First-principles data

compound & space group & case & theory & remark & result \\
\hline
4H-SiC & - & vacancy–Sc defect pair ($\mathrm{V_{Si}}$–$\mathrm{Sc_{Si}}$), on two quasi-cubic Si lattice sites, total spin moment 2 μB in the -1 charge state and 3 μB in the -2 charge state, a metastable rather than ground state in the -2 charge state & HISS + one-dimensional multiphonon theory with HSE06 coupling & the same atoms are lower as another defect; the spin is unsure; a lower electronic state was found; the pair isn't bound at some charges; the carrier changes its orbital on the way; one vibration describes it poorly; such values missed their lab check badly, and real capture can be far faster & σ$_{n}$(T = 300 K) for direct multiphonon capture of an electron at a defect of charge -1 1e-18 cm² \\
Si-O bond-breaking step in wet etching of low-k OSG (modeled by the Si(CH$_{3}$)(OH)$_{2}$-OSiH$_{3}$ cluster) by aqueous F⁻ & - & no extra explicit H2O, [etchant] = 1 M, associative mechanism & LC-ωPBE-D3(BJ)/SMD//B3LYP-D4 & this method missed its lab check; with so few waters the separated reactants lie too high, so the etchant seems too reactive & G$_{rel}$ of the reactant complex (RC) at 25 °C, with the infinitely separated reactants set to zero -34.7 kJ/mol; G$_{rel}$ of the 1st TS (forming Si–F bond, 25 °C, zero at separated reactants) -1.1 kJ/mol; ΔG(INT) vs. separated reactants (adduct, 25 °C) -22.1 kJ/mol; ΔG of TS2 vs. separated reactants (Si–O cleavage, 25 °C) 7.8 kJ/mol; Gibbs free energy of the product complex relative to the separated reactants at 25 °C -22.0 kJ/mol \\
the reaction Si2H6* → SiH3SiH2* + H* on Co/Si-terminated CoSi(100) precovered with 1.3 iPr-amd per nm² & - & 1.56 nm² cell, iPr-amd: N,N'-diisopropylacetamidinate & harmonic transition-state theory on RPBE//rev-vdW-DF2 & - & log₁₀(k_−1/s⁻¹), reverse step, per site with θ = 1 for each reacting adsorbate, T = 300 °C 4.5; log10(reaction probability per collision from the gas) at 300 °C, site blocking by the layer ignored -1.8 \\
α-cristobalite SiO2(101) with 4.9 single silanols per nm² & - & band of the symmetric N-C stretch of CH3 bonded to N (3 modes per cell) at the reacting site after the step O-H* + HfCp(NMe2)3 → O-Hf(NMe2)3* + CpH, 1.6 nm² cell & PBEsol & such values missed their lab check in r2SCAN+rVV10; the product may have lower forms & intensity-weighted mean harmonic frequency 958 cm^-1 \\
amorphous In-Ga mixed oxide with a molar In-to-Ga ratio of 2:1 & - & In atom (with a share of the trapped electrons; neighbours O at 2.12, 2.19, 2.25 and 2.57 Å; nearest metal In at 2.81 Å; 5.16 Å from the defect) at interstitial H (charge -1; as a hydroxyl; nearest metals Ga at 2.4 Å, In at 2.6 Å, Ga at 2.8 Å, In at 3.0 Å and In at 3.1 Å) & r2SCAN & not checked against measurements; a learned potential made the glass; metals trap two of the electrons, and in HSE06 such forms are almost never as stable as charge +1; without the cell's charged background, about 0.2 eV higher per unit of positive charge; with the core hole its sign may differ & In 1s binding energy shift without final-state effects, relative to the In average in the defect-free film 0.12 eV; change in the atom's initial-state In 1s binding energy on introducing the defect -0.45 eV \\
amorphous In-Ga mixed oxide with a molar In-to-Ga ratio of 1:1 & - & O atom (bonded to 2 In and 1 Ga; 2.94 Å from the defect) at interstitial H (charge -1; as a hydroxyl; nearest metals Ga at 2.3 Å, Ga at 2.5 Å, In at 2.6 Å, Ga at 2.6 Å and In at 2.9 Å) & LAK on r2SCAN geometries & such values missed their lab check; a learned potential made the glass; metals trap two of the electrons, and in HSE06 such forms are almost never as stable as charge +1; includes a lasting rearrangement of the glass & ¹⁷O C_Q 5.48 MHz \\
fluorine-terminated m-HfO$_{2}$(001) with a bridging F density of 7.6 nm⁻² & - & N atom (bonded to H and 2 C, and to Hf of the surface; donating an H bond to O) of intact adsorbed HNMe2, areal coverage of 0.95 per square nanometer & HSE06 ΔSCF on r2SCAN+rVV10 geometries & not checked against measurements; one of several forms of this termination; the surface is metastable, as it has a lower form & N 1s core-electron binding-energy shift relative to N with H and 2 C neighbours in gas-phase HNMe2 0.81 eV \\
silicon ingress at the (100) face of copper & - & 1.7 Si/nm², surface → subsurface (2.15–4.3 Å), most stable sites & RPBE on rescaled rev-vdW-DF2 geometries & not checked against measurements; a whole plane shifted sideways, so it may depend on the slab's size; the saddle leads to a state with a displaced host atom & ZPE-uncorrected overall barrier 2.15 eV \\
O adsorbed on clean Pd(111), coverage 11.4 nm⁻² & - & surface area of 0.79 nm² per cell & RPBE//r2SCAN+rVV10 & a rebuilt layer, which a real surface needn't reach; its electronic state is in doubt; r2SCAN+rVV10 missed its lab check on level shifts; r2SCAN+rVV10's magnetism here may be an artefact & surface work function 5.96 eV; Φ(modified) − Φ(unmodified) 0.93 eV \\
amorphous In-Ga-Zn oxide (In:Ga:Zn = 1:4:1) & - & Ga atom (bonded to 5 O at 1.85 to 2.06 Å), defect-free, quenched sample 8 & r2SCAN with semicore states & such values missed their lab check; a learned potential made the glass & ⁷¹Ga quadrupolar coupling constant C_Q -22.2 MHz \\
alpha-GeSe & Pnma & Ba on Ge's site & r2SCAN+rVV10 & - & QTAIM charge of the Ba atom with the defect in the 0 charge state 1.37 e \\
Br-modified Ge(100) (4.7 Br atoms/nm² added to the clean p(2×2) buckled-dimer surface) & - & recoil ejection of Br from the surface, outward normal impulse on an outermost bromine atom bound to 1 surface germanium atom, 1.28 nm² simulation cell at 0 K & HSE06 on r2SCAN geometries & the same calculation in r2SCAN missed its lab check on differences between elements' cohesive energies & unrelaxed removal energy of neutral Br (all atoms fixed) 2.99 eV \\
AlClF$_{2}$(ads) → AlF$_{2}$(ads) + Cl(ads) on Al-terminated D023-ZrAl$_{3}$(110) & - & - & harmonic transition-state theory on r2SCAN+rVV10//rev-vdW-DF2 & the same calculation in rev-vdW-DF2 missed its lab check on barriers & base-10 logarithm of the forward reaction rate constant in s⁻¹ at 200 °C 9.0; base-10 logarithm of the forward reaction rate constant in s⁻¹ at 300 °C 9.7; base-10 logarithm of the forward reaction rate constant in s⁻¹ at 400 °C 10.2; log₁₀(k_−1/s⁻¹), reverse step, per site with θ = 1 for each reacting adsorbate, T = 300 °C 11.3; log10 of the fraction of gas-phase collisions with the surface that lead to reaction at 300 °C 0.0 \\
the reaction Ir(CH2CHCH2)3* + O* → Ir(CH2CHCH2)2(CH2CHCH)* + OH* on Ir(100) & - & - & optB88-vdW//rev-vdW-DF2 & this method puts whole depositions too far uphill & reaction energy at infinite separation of the adsorbed species -3.67 eV \\
the reaction SiH3Cl* → SiH2Cl* + H* on Si-terminated tetragonal MoSi2(112) precovered with 1.8 C6H6 per nm² & - & 1.65 nm² cell & rev-vdW-DF2 & DFT didn't follow the whole path & Si-H separation at the saddle point for the dissociating bond 1.58 Å; ν‡ (magnitude of the imaginary frequency, fixed slab) 170 cm^-1; net Bader charge of the adsorbate at the transition state -0.27 e; ZPE correction to the forward barrier -0.09 eV \\
zinc-blende GaAs & F-43m & Si–O defect pair ($\mathrm{Si_{As}}$–$\mathrm{O_{As}}$), charge 0, Cs symmetry, local vibrational mode: the 3rd highest of 6 & r2SCAN & - & harmonic ¹⁶O → ¹⁸O isotope shift for the defect O atom -20.3 cm^-1 \\